Simulation summary

When interstitial O near the interface of monoclinic HfO2(001) on amorphous SiO2 (5.1 Å into the monoclinic HfO2 from interface 2, bonded to 3 Hf + 1 O at charge +2, bonded to 3 Hf at charge -2) is calculated with TASK (remark: one site in one model; shallow levels aren't counted; the defect moves or rebonds away from this site), the preferred charge state with EF at the top of the valence band of monoclinic HfO₂ is 2 e and the stable charge state at EF = E_CBM of monoclinic HfO₂ is -2 e.